DFT results

According to rev-vdW-DF2, the cleavage of Si2H6* into SiH3SiH2* and H* on the (100) face of Co/Si-terminated CoSi predosed with 2.6 acac per square nanometre (1.56 nm² cell, acac: acetylacetonate) (remark: not checked against measurements; the surface itself rearranges; the layer rearranges into a higher form than its reference, and a lower one may exist; it may split as it lands) has an energy of reaction with all species adsorbed separately of -0.42 eV.
According to DFT-HSE06, the Al–B complex (Al_Si–B_Si) in 4H-carborundum (in its lowest form at each charge) (remark: not checked against measurements) has a (0/-1) charge transition level above the VBM at -1.5% hydrostatic volume change of 0.454 eV, a (0/-1) charge transition level above the VBM at +1.5% hydrostatic volume change of 0.445 eV, a defect level E(0/-1) − E_v, (001) biaxial strain of +2% of 0.316 eV, an ε(0/-1) − E_VBM for the lowest-energy orientation under [100] uniaxial stress at -1% strain of 0.380 eV and an ε(0/-1) − E_VBM for the lowest-energy orientation under [100] uniaxial stress at +1% strain of 0.380 eV.
At the r2SCAN-D4/SMD//B3LYP-D4 level, the breaking of the Si-O bond in a cluster model of SiO2, Si(OH)2F-OSi(OH)3, on reaction with HF2⁻ in the aqueous phase (4 further explicit waters, etchant at 1 mol/L, associative path) (remark: this method missed its lab check) shows a relative Gibbs energy of the pre-reactive complex (25 °C, separated reactants as zero) of -22.3 kJ mol⁻¹, a G_rel of the Si–F bond-forming, H-transfer transition state TS1 (25 °C, zero at separated reactants) of 6.7 kJ mol⁻¹, a Gibbs free energy of the intermediate (adduct) relative to the separated reactants at 25 °C of -7.7 kJ mol⁻¹ and a G(product complex) − G(separated reactants) at 25 °C of -22.1 kJ mol⁻¹.
At the PBEsol on HSE06 geometries level, the O–Zr complex (O_N–Zr_Al) in wurtzite aluminium nitride in P6_3mc (charge 0, spin 1, about Cs symmetry, nucleus: Zr with 4 N at 2.10 to 2.69 Å and 1 O at 2.21 Å, part of the defect and with the most spin) (remark: hardly checked against measurements for such a metal; the ground state is unsure; the orbital term is left out, and may be large; the isotropic part lacks core polarization) shows an anisotropic component (A∥ − A_iso)/2 of the ⁹¹Zr hyperfine tensor of -7.61 MHz.
At the DFT-r2SCAN level, an O atom (bonded to 2 In and 2 Ga; 3.96 Å from the defect) at interstitial H (charge -1; as a hydroxyl; nearest metals Zn at 2.6 Å, In at 2.9 Å, In at 2.9 Å, Ga at 3.0 Å and In at 3.1 Å) in a-InGaZnO (In:Ga:Zn = 3:1:1) (remark: not checked against measurements; a learned potential made the glass; it may ionize in a larger cell; metals trap two of the electrons, and in HSE06 such forms are almost never as stable as charge +1; without the cell's charged background, about 0.2 eV higher per unit of positive charge; with the core hole its sign may differ) shows an initial-state O 1s core-level shift (CLS) from the mean O binding energy in the defect-free film of 0.94 eV and a change in the atom's initial-state O 1s binding energy on introducing the defect of -0.01 eV.
At the rev-vdW-DF2//r2SCAN+rVV10 level, the reaction Si-H* + B(OEt)3 → Si-B(OEt)2* + EtOH (ligand exchange on a hydrogen-ended surface) on Si(100)-2×1 fully terminated by H–Si–Si–H dimers (1.18 nm² cell) (remark: not checked against measurements) shows a forward barrier from the adsorbed state of 1.85 eV, a ΔE‡ relative to separated reactants of 1.29 eV, a reverse activation barrier E_a,r with respect to the adsorbed products of 0.64 eV and a largest energy rise from any state to any later state along the reaction coordinate, including product desorption of 1.85 eV.
According to r2SCAN+rVV10, the reaction O-H* + Si2Cl6 → O-Si(SiCl3)Cl2* + HCl (first ligand exchange; SiCl3 = trichlorosilyl) on hydroxylated rutile SnO2(110) (4.7 terminal OH nm⁻², 4.7 bridging OH nm⁻²) (1.29 nm² cell) (remark: not checked against measurements; sensitive to the slab's thickness) has an adsorption energy of the reactant before it reacts (negative values mean binding) of -0.52 eV, a reaction energy ΔE, separated reactants → separated products of -0.54 eV, a reaction energy for the lowest-energy site found, between separated reactants and separated products of -0.65 eV, an E_rxn with the gaseous product still adsorbed, relative to the separated reactants of -0.73 eV and a desorption energy of the gas-phase product of 0.19 eV.
At the DFT-r2SCAN level, an O atom (bonded to 2 Ga and 2 Zn; 2.36 Å from the defect) at an O vacancy (charge +2; the missing O was bonded to 1 Ga and 2 Zn; nearest metals Zn at 1.9 Å, Ga at 2.4 Å, Zn at 2.4 Å, Ga at 2.7 Å and Zn at 2.8 Å) in amorphous Ga-Zn oxide (Ga:Zn = 1:1) (remark: such values missed their lab check; a learned potential made the glass) shows an oxygen-17 quadrupolar coupling C_Q of -2.86 MHz and an asymmetry parameter η of the electric field gradient tensor of 0.53.
According to LAK on r2SCAN geometries, a Zn atom (bonded to 4 O; 3.95 Å from the defect) at an O vacancy with one H 4.2 Å away (charge +1; as H on metal; the missing O was bonded to 3 In and 1 Zn; the metals nearest to the vacant site are In at 2.0 Å, In at 2.3 Å, In at 2.5 Å, Zn at 2.6 Å and Zn at 2.6 Å) in amorphous oxide of In and Zn in the atomic ratio 1:1 (remark: such values missed their lab check; a learned potential made the glass) has a C_Q(⁶⁷Zn) of 33.5 MHz.
According to r2SCAN + transition-state theory, interstitial hydrogen in amorphous tin zinc oxide (Sn:Zn = 2:1) (mean over sites) (remark: a learned potential made the glass; not checked against measurements) has a log10 proton hopping rate [s⁻¹], lowest-E_a jump to a neighboring O, charge +1, 100 °C of 5.9, a log10 proton hopping rate [s⁻¹], lowest-E_a jump to a neighboring O, charge +1, 250 °C of 7.9 and a log10 proton hopping rate [s⁻¹], lowest-E_a jump to a neighboring O, charge +1, 400 °C of 9.1.
According to detailed balance with unit sticking on r2SCAN+rVV10//rev-vdW-DF2, adsorbed SiCl3F on ZrSi2(021) (axes c < a < b) with Si termination (remark: the same calculation in rev-vdW-DF2 missed its lab check on binding energies) has a log10 of the thermal desorption rate constant k_des in s⁻¹ at 200 °C of 12.8, a log10 of the thermal desorption rate constant k_des in s⁻¹ at 300 °C of 13.3 and a log10 of the thermal desorption rate constant k_des in s⁻¹ at 400 °C of 13.6.
At the PBEsol on HSE06 geometries level, Bi substituting for Si (Bi_Si) in beta-trisilicon tetranitride in P6_3/m (charge 0, spin 1/2, about Cs symmetry, nucleus: N with 2 Si at 1.67 to 1.69 Å and 1 Bi at 2.11 Å, with the most spin, mean of 2 alike) (remark: this charge is never the stable one) shows an isotropic part of the nitrogen-14 hyperfine tensor of 48.5 MHz, a ¹⁴N anisotropic hyperfine constant b (A∥ = a + 2b) of 10.8 MHz, a C_Q(¹⁴N) of -2.19 MHz and a ∫(ρ↑ − ρ↓) dV over the atom's Voronoi cell of 0.205 electrons.